Computed values

PtAg3 (Pm-3m) by PBEsol → reflectivity R(λ = 589 nm) 61.82 %, 589 nm refractive index 1.940, imaginary part of the refractive index at 589 nm 3.418, 193 nm refractive index 1.200, imaginary part of the refractive index at 193 nm 1.316
NpTe (Fm-3m), (110) surface, 8.6 Å film by PBEsol → total magnetic moment per atom 2.31 μB per atom
TiTa2Te4 (C2/m) by PET-OMat-S (machine-learned potential) (remark: without LO-TO splitting) → highest-frequency Γ mode without LO–TO splitting 242 cm-1
HfCo5 (F-43m), neutral Co vacancy (16-fold site), 24-atom cell by MGGAC → density of electronic states g(E) within roughly 0.4 eV on either side of the Fermi level 0.805 states/eV per atom, electron spin polarization in an energy window around EF -53.46 %, M_tot per cell 28.24 μB, largest local magnetic moment (spin contribution) 1.882 μB
InGaSe3 (indium gallium selenide) (Cc, no. 9), (010) surface plane, 11.9 Å film by r²SCAN+D3(BJ)-ATM → ionization energy 6.03 eV
Ba2SrCa (R3m), (11-20) surface, 8.3 Å film by rev-vdW-DF2 → work function 2.34 eV
Ru-Ir-Cu-Al compound Ru2IrCuAl4 (P4/mmm, no. 123), neutral copper on the ruthenium site (Cu_Ru) (site 2 of 2), 32-atom cell by r²SCAN → density of electronic states g(E) within roughly 0.4 eV on either side of the Fermi level 0.303 states/eV per atom
Ba-Mg-Zn compound BaMg6Zn4 (P-6m2, no. 187), neutral magnesium vacancy (V_Mg) (11-fold site), 33-atom cell by OFR2 → density of electronic states g(E) within roughly 0.4 eV on either side of the Fermi level 0.450 states/eV per atom
Ti-Ni-Cu compound Ti2Ni3Cu (P-3m1, no. 164), neutral nickel on the titanium site (Ni_Ti), 36-atom cell by LDA (remark: doubtful: a reported test of magnetic order or of stability may not show what is said of it) → density of electronic states g(E) within roughly 0.4 eV on either side of the Fermi level 0.821 states/eV per atom
famatinite-type Cu3AsSe4, substitutional rhodium on the copper site (Rh_Cu) (site 1 of 2), 1 in 12 by r²SCAN → density of electronic states g(E) within roughly 0.4 eV on either side of the Fermi level 0.380 states/eV per atom
AcZn2PN4 (I-42m, no. 121), neutral actinium vacancy (V_Ac), 32-atom cell by PBEsol → theoretical largest energy gap near the Fermi level 1.757 eV, theoretical HOMO-LUMO gap 0.000 eV
Hf4VC5 (R-3m), neutral V-on-Hf antisite (site 2 of 2), 30-atom cell, from the pure elements by r²SCAN+SOC (remark: doubtful: it includes the strain energy of another functional's geometry) → defect formation enthalpy ΔHf 1.77 eV
Fr3IrF6 (francium iridium fluoride) (Fm-3m, no. 225), (110) surface plane, 10.2 Å film by PBEsol → electron affinity χ 2.04 eV
titanium orthosilicate(100) slab (P-421m, no. 113), 10.9 Å film by r²SCAN → surface energy per unit area 0.91 J/m²
Mg2InAl3O8 (magnesium indium aluminum oxide) (C2/m, no. 12), substitutional silicon on the aluminum site (Si_Al) (4-fold site), 1 in 6 by HSE06 → theoretical largest energy gap near the Fermi level 4.419 eV, theoretical HOMO-LUMO gap 0.000 eV
In3PAs2 (P21, no. 4), neutral arsenic vacancy (V_As) (site 2 of 2), 24-atom cell, from the pure elements by HSE06 (remark: doubtful: it includes the strain energy of another functional's geometry) → defect formation enthalpy ΔHf 2.80 eV